When V2CP (P4/mmm) is calculated with PET-MAD-S 1.6 (machine-learned potential), the volume is 12 Å³ per atom.